First-principles data

CdPb4S3Se2 (I4/mmm) by MGGAC -> theoretical band-gap energy 1.25 eV
Ge2 Pt3 Si1 Ti3 (Imm2, No. 44) by HSE -> theoretical band-gap energy 1.69 eV
OF2 (oxygen difluoride) (Pnma, No. 62) by r²SCAN+D3(BJ) (remark: doubtful: the pseudopotential, basis or grid may have caused an error) -> theoretical band-gap energy 3.14 eV
ordered Mg0.5Zn0.5TaPt2 (R-3m, No. 166), at the lattice parameters of MgHf2Pt4Zn by HSE -> theoretical band-gap energy 0.00 eV
PrFeSiGe (Amm2), -3% uniaxial strain along [001], other dimensions held by GGA-PBEsol -> theoretical band-gap energy 0.00 eV
Ba2 Bi1 La1 O6 (C2/m, No. 12) by r²SCANh -> theoretical band-gap energy 3.33 eV; vs measured: optical gap 1.77 eV (monoclinic double perovskite, powder, diffuse reflectance)
C3H6N10Se3 (P1, No. 1), 2 GPa by HSE06+D3(BJ) -> theoretical band-gap energy 0.77 eV
C1 N1 Ta2 (I41/amd, No. 141) by r²SCAN -> theoretical band-gap energy 0.00 eV
MoS2 (molybdenum disulfide) (P-6m2, No. 187) by r²SCAN+D3(BJ) -> theoretical band-gap energy 1.10 eV
Ti3C2Si (P63/mmc), +2.25% shear strain between [11-20] and [0001] by HSE -> theoretical band-gap energy 0.00 eV; vs measured: unstrained Ti3C2Si (P63/mmc): band gap 0 eV (a metal, no gap)
Ag1 Ba6 Mg1 (I4/mmm, No. 139) by GGA-PBEsol -> theoretical band-gap energy 0.00 eV
La4 O7 Pd1 (C2/m, No. 12), -4.5% [100] uniaxial strain by r²SCAN0 -> theoretical band-gap energy 3.14 eV
Co1 Cu1 Nb2 (I4/mmm, No. 139), -1.5% [110] uniaxial strain by GGA-PBEsol -> theoretical band-gap energy 0.00 eV
Hf1 N2 Si1 Zr4 (P-6m2, No. 187), +2.4% (0001) biaxial strain by DFT-LDA -> theoretical band-gap energy 0.00 eV
Ba2 Ca1 O1 P2 Sr1 (Cmme, No. 67) by HSE -> theoretical band-gap energy 1.23 eV
Ca6 Si5 Sn1 Sr6 (P-6, No. 174), -0.75% (0001) biaxial strain by vdW-DF3-opt2 (remark: doubtful: the k-points may have missed a band edge, or a crossing of bands) -> theoretical band-gap energy 0.22 eV